{"formula": "a vacancy of O at the 180° domain wall on (010) in polar orthorhombic (Pca21) Hf0.5Zr0.5O2", "case": "with the tetragonal pattern reversed and the polar layers in register, which is locally Pbca, cations ordered in planes that alternate along c, charge 0, defect at (0.25, 0.75, 0.25) of the non-polar parent's cell, 3-fold O site, one defect per 53 Å² of wall", "xc": "PBEsol on r²SCAN+rVV10 geometries", "remark": "not checked against measurements", "defect–wall interaction energy, with attraction counted as positive [eV]": 0.017, "unsigned energy difference of the defect between the two domains [eV]": 0.000}
{"formula": "aqueous conversion of [Ge(OH)2(H2O)] (trigonal pyramidal, singlet) to [Ge(OH)2] (bent, singlet)", "case": "equation balanced using liquid H2O", "xc": "LC-ωPBE-D3(BJ)/SMD//B3LYP-D4 with no outer waters", "remark": "not checked against measurements", "change in standard Gibbs free energy at 25 °C [kJ/mol]": 2.1}
{"formula": "W(110) with a terrace F coverage of 0.9 nm⁻²", "case": "etch step *WO + *F → WOF(g) (the W is an adatom, and takes F from the terrace), 1.13 nm² surface cell", "xc": "r²SCAN+rVV10", "remark": "not checked against measurements", "ΔE_r for forming the adsorbed products, before they desorb [eV]": -1.03}
{"formula": "substitutional B at a site 3.8 Å below the Ir(100) surface", "case": "B displaced from the lattice site after relaxation", "xc": "r²SCAN+rVV10 on rescaled rev-vdW-DF2 geometries", "remark": "the same calculation in rev-vdW-DF2 missed its lab check on pure metals; the real surface reconstructs, unlike this one", "substitution energy E_sub with BH₃ gas minus 3/2 H₂ as the B reservoir and solid Ir as the Ir reservoir [eV]": 0.64}
{"formula": "an O vacancy near the interface of orthorhombic Hf0.5Zr0.5O2(100) on amorphous Al2O3", "case": "0.7 Å into the amorphous Al2O3 from interface 1, total charge +1, reaction: H in the O vacancy → the vacancy + H on a nearby anion", "xc": "HISS", "remark": "one path at one site in one model; not checked against measurements", "E_a (forward) [eV]": 3.79, "reverse barrier [eV]": 0.42, "ΔE = E_final − E_initial [eV]": 3.37}
{"formula": "AlMe2(OiPr) adsorbed on bare amorphous InGaZnO4", "case": "molecular adsorbate, areal density 0.86 nm⁻²", "xc": "r²SCAN+rVV10", "remark": "not checked against measurements; one small patch, and a learned potential made the glass; counts from the monomer, though the vapour can be largely dimers", "ΔE_ads (negative means binding) [eV]": -3.40}
{"formula": "t-Hf₀.₂₅Zr₀.₇₅O₂:Ba (P42/nmc) with 6.25% Ba on the cation sublattice and 3.12% charge-compensating V_O on the O sublattice", "case": "fully relaxed, single Zr₂₃Hf₇Ba₂O₆₂ SQS", "xc": "r²SCAN+rVV10", "remark": "not checked against measurements; the tetragonal cell is distorted, and is tetragonal only on average", "average ion-clamped dielectric constant ε_∞": 4.94}
{"formula": "a-InGaZnO (In:Ga:Zn = 1:1:4)", "case": "O atom (bonded to 4 Zn; 3.18 Å from the defect) at an O vacancy holding one H (charge +1; as H on metal; the missing O was bonded to 1 Ga and 2 Zn; nearest metals Ga at 1.7 Å, Zn at 1.9 Å, Zn at 2.9 Å, Ga at 3.4 Å and Zn at 3.4 Å)", "xc": "r²SCAN", "remark": "such values missed their lab check; a learned potential made the glass", "NQCC C_Q for ¹⁷O [MHz]": -2.11, "asymmetry parameter of the nuclear quadrupole interaction": 0.79}
{"formula": "amorphous Al₂O₃ with 7.2 OH per 100 Å² of surface", "case": "reaction Mo(cht)(CO)3 → Mo(cht)(CO)2* + CO (Mo(cht)(CO)3 = tricarbonyl(cycloheptatriene)molybdenum) at a full inhibitor layer of (dimethylamino)trimethylsilane (bound by SiMe3(NMe2) + H* → SiC3H9* + C2H7N; 2.7 per nm²), less one molecule per cell,, 1.11 nm² supercell, gas pressure 10 Pa", "xc": "transition-state theory on ωB97M-V//r²SCAN+rVV10", "remark": "not checked against measurements; an unconfirmed saddle; one patch of a glass that a learned potential made; the slab has a lower form; with estimated vibrations", "log10 of the site-normalized net reaction rate in s⁻¹ at 150 °C, with competing channels neglected": -8.5, "log10 of the site-normalized net reaction rate in s⁻¹ at 250 °C, with competing channels neglected": -7.4, "log10 of the site-normalized net reaction rate in s⁻¹ at 350 °C, with competing channels neglected": -6.7}
{"formula": "polar Pca2₁ phase of ZrO₂ with 3.12 cat.% Ca and compensating vacancies on 1.56% of O sites", "case": "(111) film, -2% biaxial strain, Zr₃₁CaO₆₃ SQS cell, homogeneous polarization switching via Pbcm with O crossing the cation planes", "xc": "r²SCAN", "remark": "not checked against measurements", "polarization reversal barrier [meV per formula unit]": 130.2, "total energy change on polarization reversal with the dopant configuration frozen [meV per formula unit]": 0.6, "half of the polarisation reversal 2P_s along the c-axis [μC cm⁻²]": 65.1}
{"formula": "CrB-type VB", "sg": "Cmcm", "case": "r2SCAN structure, axes c < a < b", "xc": "PBEsol + Boltzmann transport with a constant relaxation time", "remark": "the same calculation in r2SCAN missed its lab check on Hall coefficients for a constant mean free path", "ordinary Hall effect (OHE) coefficient in a weak a-axis magnetic field at 295 K (negative for electrons) [×10⁻¹⁰ m³/C]": -6.00, "ordinary R_H at 295 K (H ∥ b, low-field limit, negative if electron-like) [×10⁻¹⁰ m³/C]": -3.08, "low-field ordinary R_H (295 K, H ∥ c) [×10⁻¹⁰ m³/C]": -9.08, "direction-averaged initial slope dρ_H/dB of the ordinary Hall resistivity at 295 K (negative if electron-like) [×10⁻¹⁰ m³/C]": -6.05}
{"formula": "C", "sg": "Fd-3m", "case": "interstitial Ge, in the lowest form on its migration path", "xc": "r²SCAN", "remark": "this method missed its lab check", "P_min (q = 0), lowest principal value of the elastic dipole tensor P_ij (P > 0 for expansion) [eV]": 42.2, "median of the three elastic dipole tensor eigenvalues for the defect with charge 0 (positive when the crystal tends to expand) [eV]": 47.5, "highest principal component of the elastic dipole tensor, P_max (charge state 0, positive for expansion of the host) [eV]": 92.9}